Computed values

Crystal; Symmetry; System; Method; Remark; Work function [eV]
Mg-La-Cu compound MgLaCu; P-62m, hexagonal; (10-10) surface plane, 13.2 Å slab; HSE06; -; 2.85
Ti-W-Mn compound TiW2Mn; -; (110)-oriented slab, ~9 Å thick, outermost Ti replaced by Zr; r2SCAN; doubtful; 4.44
HfTiMoPd; P4mm; (110) surface, 4.6 Å film; r2SCAN; -; 4.21
Rh-Pd-Ni compound RhPd4Ni4; -; (100)-oriented slab, ~8 Å thick, indexed on the ordered crystal's axes; BEEF-vdW; -; 4.84